orthorhombic cadmium stannate by r2SCAN meta-GGA => heat of formation -1.55 eV/atom
LiUFe4P4 (Cmmm) by r2SCAN meta-GGA => heat of formation -0.57 eV/atom